Calculations on an O atom (bonded to 1 In and 2 Ga; 3.96 Å from the defect) at an O vacancy holding one H (charge +1; as H on metal; the missing O was bonded to 2 In and 2 Ga; nearest metals Ga at 1.9 Å, In at 2.1 Å, In at 2.3 Å, Ga at 2.5 Å and Ga at 3.7 Å) in non-crystalline In-Ga oxide of metal composition In:Ga = 1:2 with DFT (r2SCAN) (remark: such values missed their lab check; a learned potential made the glass; the structure isn't a minimum in HSE06) yield a nuclear quadrupole coupling constant C_Q of ¹⁷O of 4.13 MHz and an electric field gradient asymmetry parameter of 0.40.
Calculations on a C dangling bond (backed by three Si, a C adatom over a second-layer C) with B in place of the C near the interface of SiO2 on the polar faces of 4H-SiC (0.4 Å into the amorphous SiO2 from interface 1, the Si face, (0001), of 4H-SiC against SiO2) with hybrid DFT (HSE06) (remark: one site in one model; a metastable level; this method missed its lab check) yield a (+2/+1) charge transition level above the VBM of 4H-SiC of 0.23 eV and a (+1/0) charge transition level above the VBM of 4H-SiC of 0.08 eV.
With r2SCAN ΔSCF, we obtain for Hf at the Al position next to Li at the Al position in aluminum nitride (charge -1, atom: Hf with 5 N at 1.96 to 2.76 Å, part of the defect) (remark: such values missed their lab check, which had only other elements; the frozen core may make Hf's shifts 10 to 20% too large) a Hf 4f XPS chemical shift vs. Hf on the Al site (q = +1) of -1.25 eV, a Hf 4f initial-state CLS vs. Hf_Al (q = +1) of -1.23 eV and a final-state screening term in ΔE$_B$(Hf 4f) relative to Hf_Al(q = +1) of -0.02 eV.
Calculations on an O atom (bonded to 3 In; 3.89 Å from the defect) at interstitial H (charge +1; as a hydroxyl; nearest metals Zn at 2.3 Å, Zn at 2.4 Å, Ga at 2.8 Å, Zn at 3.1 Å and Ga at 3.2 Å) in amorphous 1:1:2 indium-gallium-zinc oxide with DFT (r2SCAN) (remark: not checked against measurements; a learned potential made the glass; without the cell's charged background, about 0.2 eV higher per unit of positive charge; with the core hole its sign may differ) yield an initial-state ΔBE(O 1s) vs. the O mean in the defect-free film of -0.17 eV and an initial-state contribution to the O 1s binding energy shift, referenced to the same atom with no defect present of -0.06 eV.